DFT results

Task: estimate the transition-state theory on HSE06-D3(BJ)//r²SCAN+rVV10 result for the reaction C4H9S* → C4H8 + S* + H* at a full inhibitor layer of butanethiol (bound by BuSH + NH2* → C4H9S* + NH3; 3.8 per nm²) on aminated monoclinic HfO2(001) with 3.8 × 10¹⁴ cm⁻² bridging NH2 and 3.8 × 10¹⁴ cm⁻² bridging OH (slab cell with a surface area of 1.06 nm²) (remark: r2SCAN+rVV10 missed its lab check on layers' densities and losses; a higher saddle may lie on the way; other bonds change too; the slab has a lower form; with estimated vibrations).
Answer: log10 of the forward rate constant in s⁻¹ at 250 °C -15.5

Q: What does transition-state theory on rev-vdW-DF2//r²SCAN+rVV10 give for the reaction C4H9S* → C4H8 + SH* at a full inhibitor layer of butanethiol (bound by BuSH → C4H9S* + H*; 3.6 per nm²) on clean CoSi2(111) whose top three atomic planes are Si, Co and Si, in that order (slab cell with a surface area of 1.10 nm²) (remark: r2SCAN+rVV10 missed its lab check on layers' densities and losses; a higher saddle may lie on the way; a structure isn't fully relaxed)?
A: The log10 of the forward rate constant in s⁻¹ at 250 °C is 0.5.